First-principles data

Task: estimate the r2SCAN result for SrCaCuO2F2 (Cmcm) (on the lattice of SrPbCuO2F2).
Answer: bulk modulus B0 70 GPa

Q: What does PET-OMAD-S (machine-learned potential) give for Pb4Mg3S3Se4 (R3m, #160)?
A: The bulk modulus B0 is 57 GPa.

Task: estimate the PET-OMat-S (machine-learned potential) result for NiPdPt2Fe2 (P4mm, #99).
Answer: bulk modulus B0 189 GPa

Task: estimate the vdW-DF-cx result for SnCaS2 (P4/nmm, #129) (initial structure: P21/m).
Answer: bulk modulus B0 58 GPa

Task: estimate the MACE-MPA-0 (machine-learned potential) result for Ta2SnO6 (C2/m).
Answer: bulk modulus B0 106 GPa

Q: What does PBEsol give for In3Zn3Ir4 (P2/m, #10)?
A: The bulk modulus B0 is 156 GPa.

Task: estimate the PBEsol result for PdRbCsSi2 (P3m1, #156).
Answer: bulk modulus B0 19 GPa

Q: What does r2SCAN give for Be3MgS3Se (Pmm2, #25) (cell parameters taken from CdBe3S3Se)?
A: The bulk modulus B0 is 73 GPa.

Q: What does SevenNet-0 (machine-learned potential) give for InAl5SbAs5 (P3m1)?
A: The bulk modulus B0 is 58 GPa.

Q: What does PET-OMat-S (machine-learned potential) give for In2Co (Fm-3m, #225) (cell parameters taken from PdIn2)?
A: The bulk modulus B0 is 42 GPa.

Q: What does SG4 give for ZnCaSb2 (I4/mmm, #139)?
A: The bulk modulus B0 is 47 GPa.

Task: estimate the PET-OMat-S (machine-learned potential) result for HgNi6Mn (P-6m2, #187).
Answer: bulk modulus B0 160 GPa